When one H2O molecule on free-standing graphene with a trivacancy (in the van der Waals well) is calculated with r2SCAN+rVV10 (remark: the molecule can also react with the sheet), the longest O-H bond length in the molecule is 0.967 Å, the largest displacement of an atom of the sheet is 0.02 Å and the net spin moment is 1 μB.